Formula & Space group & Method & Result \\
\hline
K2 O6 Ti1 W1 & Amm2 & PBEsol & lattice parameter along the a axis 7.856 Å; cell length b 5.585 Å; c lattice constant 5.608 Å; volumetric mass density 5.478 g cm⁻³; mean nearest-neighbour distance 1.989 Å \\
Ca1 Cd1 Mo2 O8 & I$\bar{4}$ & SevenNet-l3i5 (machine-learned potential) & bulk modulus K 80 GPa \\